[r²SCAN+rVV10 shifted to the HSE06 gap] Cu1 P1 S5 Ti1 in P-1: refractive index at 589 nm nearly normal to the ac plane = 2.98, n (λ = 589 nm, E nearly ⊥ ab) = 3.33, a-axis refractive index at 589 nm = 3.83
[r²SCAN shifted to the HSE06 gap] BaCm2F8 in C2/m: RI at 589 nm (30° from the c axis) = 1.58, n (λ = 589 nm, E at 19° to a) = 1.60, refractive index n_b at 589 nm = 1.60
[r²SCAN+rVV10 shifted to the HSE06 gap] C4H6N14Ni in P-1: principal refractive index at 589 nm (31° from b) = 1.69, n (λ = 589 nm, E at 30° to a) = 1.88, RI at 589 nm (25° from the c axis) = 2.02
[r²SCAN+U+rVV10 shifted to the HSE06 gap] I3 O1 W1 in P42/mnm: real part of the refractive index at 589 nm with the electric field perpendicular to c = 2.84, index of refraction along c at a wavelength of 589 nm = 3.35
[r²SCAN shifted to the HSE06 gap] Ba3 Ca1 O6 Pb2 in P-3m1: real part of the refractive index at 589 nm with the electric field perpendicular to c = 2.20, index of refraction along c at a wavelength of 589 nm = 2.19
[r²SCAN shifted to the HSE06 gap] At1 La3 O4 in P4/mmm: real part of the refractive index at 589 nm with the electric field perpendicular to c = 2.22, index of refraction along c at a wavelength of 589 nm = 2.10
[r²SCAN+rVV10 shifted to the HSE06 gap] C14H34N12O12S4 in P-1: principal refractive index at 589 nm (38° from b) = 1.53, n (λ = 589 nm, E at 28° to a) = 1.75, principal refractive index at 589 nm (57° from b) = 1.77
[r²SCAN+U shifted to the HSE06 gap] Cr1 Fe3 Li3 O8 in C2/m: RI at 589 nm (45° from the c axis) = 2.07, n (λ = 589 nm, E at 10° to a) = 2.42, refractive index n_b at 589 nm = 2.95
[r²SCAN+U shifted to the HSE06 gap] Li4 Mn1 Nb2 O12 W1 in P1: n (λ = 589 nm, E at 13° to a) = 2.41, RI at 589 nm (44° from the c axis) = 2.41, principal refractive index at 589 nm (39° from b) = 2.48
[r²SCAN+rVV10 shifted to the HSE06 gap] Fr2GeCl4 in I4/mmm: real part of the refractive index at 589 nm with the electric field perpendicular to c = 2.49, index of refraction along c at a wavelength of 589 nm = 1.93
[r²SCAN+rVV10 shifted to the HSE06 gap] Sr2YPaP4 in P2/m: n(589 nm, E ⊥ ab) = 3.33, refractive index n_b at 589 nm = 3.73, a-axis refractive index at 589 nm = 3.77
[r²SCAN+rVV10 shifted to the HSE06 gap] Mg1 Rb2 Se4 Th1 in P2/m: n (λ = 589 nm, E nearly ⊥ ab) = 2.30, refractive index n_b at 589 nm = 2.43, n (λ = 589 nm, E at 7° to a) = 2.46
[r²SCAN shifted to the HSE06 gap] O2 Se1 Tb2 in P-3m1: real part of the refractive index at 589 nm with the electric field perpendicular to c = 2.31, index of refraction along c at a wavelength of 589 nm = 2.34
[r²SCAN+U+rVV10 shifted to the HSE06 gap] Br6 Sn1 V2 in C2/m: RI at 589 nm (38° from the c axis) = 2.12, refractive index n_b at 589 nm = 2.20, n (λ = 589 nm, E at 51° to a) = 2.25
[r²SCAN shifted to the HSE06 gap] O2 Sc1 Te1 Tm1 in P21/m: RI (589 nm, ⊥ bc plane) = 2.50, refractive index n_b at 589 nm = 2.54, index of refraction along c at a wavelength of 589 nm = 2.71
[r²SCAN+rVV10 shifted to the HSE06 gap] Br1 Ca1 Cl1 in P21/m: 589 nm index of refraction with vibration direction approximately normal to (100) = 1.71, RI at 589 nm (3° from the c axis) = 1.75, refractive index n_b at 589 nm = 1.75
[r²SCAN shifted to the HSE06 gap] F10 Na1 Sb3 in P63: real part of the refractive index at 589 nm with the electric field perpendicular to c = 1.66, index of refraction along c at a wavelength of 589 nm = 1.59
[r²SCAN+U shifted to the HSE06 gap] LiMnO(PO4) in P-1: 589 nm index of refraction with vibration direction approximately normal to (100) = 2.07, principal refractive index at 589 nm (14° from b) = 2.11, RI at 589 nm (5° from the c axis) = 2.38
[r²SCAN+rVV10 shifted to the HSE06 gap] Sb2 Se5 Sn1 in P1: principal refractive index at 589 nm (37° from b) = 2.85, n (λ = 589 nm, E at 40° to a) = 3.11, RI at 589 nm (5° from the c axis) = 3.29
[r²SCAN+rVV10 shifted to the HSE06 gap] C12H16CdK2N12O16 in C2/m: RI at 589 nm (25° from the c axis) = 1.47, refractive index n_b at 589 nm = 1.79, n (λ = 589 nm, E at 33° to a) = 1.82
[r²SCAN+rVV10 shifted to the HSE06 gap] Cs3TbY2S6 in C2/m: n(589 nm, E ⊥ ab) = 2.22, a-axis refractive index at 589 nm = 2.29, refractive index n_b at 589 nm = 2.29
[r²SCAN+rVV10 shifted to the HSE06 gap] Ac2 Bi1 K3 Se6 in C2/m: n(589 nm, E ⊥ ab) = 2.46, refractive index n_b at 589 nm = 2.65, a-axis refractive index at 589 nm = 2.65
[r²SCAN+rVV10 shifted to the HSE06 gap] Cr1 Na2 Pa2 Se6 in P-1: principal refractive index at 589 nm (31° from b) = 2.28, n (λ = 589 nm, E nearly ⊥ ab) = 2.31, n (λ = 589 nm, E at 59° to a) = 2.69
[r²SCAN+rVV10 shifted to the HSE06 gap] C10H16MgO14 in P2/m: n (λ = 589 nm, E at 4° to a) = 1.45, n (λ = 589 nm, E nearly ⊥ ab) = 1.81, refractive index n_b at 589 nm = 1.82
[r²SCAN+rVV10 shifted to the HSE06 gap] Cl5 P4 S5 Ta1 in P-1: n (λ = 589 nm, E at 16° to a) = 2.25, RI at 589 nm (26° from the c axis) = 2.36, principal refractive index at 589 nm (12° from b) = 2.47
[r²SCAN+rVV10 shifted to the HSE06 gap] As1 Ca1 K1 S4 in P21/m: RI at 589 nm (31° from the c axis) = 2.16, refractive index n_b at 589 nm = 2.22, n (λ = 589 nm, E at 13° to a) = 2.24
[r²SCAN shifted to the HSE06 gap] Cd1 Np3 O12 Tl2 in C2/m: n (λ = 589 nm, E at 14° to a) = 2.08, refractive index n_b at 589 nm = 2.14, RI at 589 nm (46° from the c axis) = 2.15
[r²SCAN shifted to the HSE06 gap+SOC] Bi2B8O15 in P-1: RI at 589 nm (39° from the c axis) = 1.71, n (λ = 589 nm, E at 48° to a) = 1.75, principal refractive index at 589 nm (13° from b) = 1.82
[r²SCAN+rVV10 shifted to the HSE06 gap] Ba2 Cs3 Te6 U1 in C2/m: refractive index n_b at 589 nm = 2.49, RI at 589 nm (29° from the c axis) = 2.50, n (λ = 589 nm, E at 11° to a) = 2.78
[r²SCAN shifted to the HSE06 gap] Ac3 Cs4 O8 Y1 in R-3m: real part of the refractive index at 589 nm with the electric field perpendicular to c = 1.95, index of refraction along c at a wavelength of 589 nm = 1.90
[r²SCAN+rVV10 shifted to the HSE06 gap] C16H28MnN10O10 in P-1: n (λ = 589 nm, E at 20° to a) = 1.55, principal refractive index at 589 nm (47° from b) = 1.65, principal refractive index at 589 nm (43° from b) = 1.69
[r²SCAN+rVV10 shifted to the HSE06 gap] Be1 Se4 Sn1 Tl2 in I-4: real part of the refractive index at 589 nm with the electric field perpendicular to c = 3.50, index of refraction along c at a wavelength of 589 nm = 3.00